At the HSE06 level, a pair made of a vacancy on the O sublattice and a C-for-O substitution in m-HfO2 (minimum-energy configuration at every charge state) (remark: not checked against measurements) shows a relaxation volume in charge state -2 with the Fermi level at the valence band maximum of 6.1 Å3, a relaxation volume in charge state -2 with the Fermi level at the conduction band minimum of 6.0 Å3, a strain derivative of the defect formation energy, dE_f/dε, for biaxial tension in the (001) plane, q = -2, EF at the VBM of -128 meV/% and a dE_f/dε (uniaxial stress ∥ [100], tensile ε > 0, q = -2, EF = E_VBM) of -127 meV/%.
According to HSE06, a Tc-for-Si substitution in 4H-SiC [P63mc] (minimum-energy configuration at every charge state) (remark: not checked against measurements) has a relaxation volume in charge state +1 with the Fermi level at the valence band maximum of 5.1 Å3, a relaxation volume in charge state +1 with the Fermi level at the conduction band minimum of 5.5 Å3, a strain derivative of the defect formation energy, dE_f/dε, for biaxial tension in the (001) plane, q = +1, EF at the VBM of -188 meV/% and a dE_f/dε (uniaxial stress ∥ [100], tensile ε > 0, q = +1, EF = E_VBM) of -74 meV/%.
At the r²SCAN level, a N-for-O substitution in sapphire (Al2O3) (minimum-energy configuration at every charge state) (remark: not checked against measurements) shows a relaxation volume in charge state -1 with the Fermi level at the valence band maximum of 3.2 Å3, a relaxation volume in charge state -1 with the Fermi level at the conduction band minimum of -4.8 Å3, a strain derivative of the defect formation energy, dE_f/dε, for biaxial tension in the (001) plane, q = -1, EF at the VBM of -168 meV/%, a strain sensitivity of the defect formation energy under [100] uniaxial tensile stress, signed minimum over orientations (q = -1, Fermi level at VBM) of -65 meV/% and a strain coefficient of the formation energy (tension positive) for uniaxial loading along [100] with free lateral relaxation, most positive over orientations, charge -1, Fermi level at EV of -49 meV/%.
At the r²SCAN level, a Hf interstitial defect in Si (lowest-energy structure on the migration pathway) (remark: this method missed its lab check) shows a defect relaxation volume for q = 0 of 11.1 Å3.
According to HSE06, a vanadium interstitial defect in α-quartz SiO2 (lowest-energy structure on the migration pathway) (remark: not checked against measurements) has a relaxation volume in charge state +2 with the Fermi level at the valence band maximum of 4.6 Å3 and a relaxation volume in charge state +2 with the Fermi level at the conduction band minimum of 38.3 Å3.
According to r²SCAN, Fe on Ga's site in β-Ga2O3 [C2/m] (in its lowest form at each charge) (remark: not checked against measurements) has a defect relaxation volume for q = 0 of 1.9 Å3.
According to r²SCAN, a pair made of a vacancy on the O sublattice and a Li-for-Zn substitution in ZnGaInO4 [P2/m] (ordered-cation model, ground-state structure for each q) (remark: not checked against measurements) has a relaxation volume in charge state -1 with the Fermi level at the valence band maximum of -4.0 Å3, a relaxation volume in charge state -1 with the Fermi level at the conduction band minimum of -7.2 Å3, a strain derivative of the defect formation energy, dE_f/dε, for biaxial tension in the (001) plane, q = -1, EF at the VBM of -5 meV/% and a dE_f/dε (uniaxial stress ∥ [100], tensile ε > 0, q = -1, EF = E_VBM) of 15 meV/%.
At the DD-r²SCAN level, As on C's site next to Mg on C's site in C [Fd-3m] (in its lowest form at each charge) shows a relaxation volume in charge state -1 with the Fermi level at the valence band maximum of 19.8 Å3, a relaxation volume in charge state -1 with the Fermi level at the conduction band minimum of 18.9 Å3, a strain derivative of the defect formation energy, dE_f/dε, for biaxial tension in the (001) plane, q = -1, EF at the VBM of -1035 meV/%, a strain sensitivity of the defect formation energy under [110] uniaxial tensile stress, signed minimum over orientations (q = -1, Fermi level at VBM) of -621 meV/% and a strain coefficient of the formation energy (tension positive) for uniaxial loading along [110] with free lateral relaxation, most positive over orientations, charge -1, Fermi level at EV of -404 meV/%.
At the DD-r²SCAN level, a pair made of a H interstitial defect and a Si-for-Ga substitution in GaN (minimum-energy configuration at every charge state) (remark: the pair may not be bound; not checked against measurements) shows a relaxation volume in charge state +2 with the Fermi level at the valence band maximum of 2.6 Å3, a relaxation volume in charge state +2 with the Fermi level at the conduction band minimum of 14.7 Å3, a strain derivative of the defect formation energy, dE_f/dε, for biaxial tension in the (001) plane, q = +2, EF at the VBM of -69 meV/%, a strain sensitivity of the defect formation energy under [100] uniaxial tensile stress, signed minimum over orientations (q = +2, Fermi level at VBM) of -26 meV/% and a strain coefficient of the formation energy (tension positive) for uniaxial loading along [100] with free lateral relaxation, most positive over orientations, charge +2, Fermi level at EV of -19 meV/%.
At the HSE06 level, a Li-for-Al substitution in AlN (minimum-energy configuration at every charge state) (remark: not checked against measurements) shows a relaxation volume in charge state -2 with the Fermi level at the valence band maximum of 4.0 Å3, a relaxation volume in charge state -2 with the Fermi level at the conduction band minimum of -10.0 Å3, a strain derivative of the defect formation energy, dE_f/dε, for biaxial tension in the (001) plane, q = -2, EF at the VBM of -314 meV/% and a dE_f/dε (uniaxial stress ∥ [100], tensile ε > 0, q = -2, EF = E_VBM) of -111 meV/%.